Calculated properties

r²SCAN run on K2PbGeO4 [#5] finished: average distance from the K site to its 4 nearest neighbors = 2.772 Å